t-HfO<sub>2</sub> (001) slab in vacuum (P42/nmc, 5 cation layers), hkl relative to a 3.6 Å × 3.6 Å × 5.2 Å cell, unpassivated by PBEsol on r²SCAN+rVV10 geometries (remark: not checked against measurements) -> energy of the crystal that it was cut from relative to the bulk monoclinic (P21/c) phase 134.8 meV per cation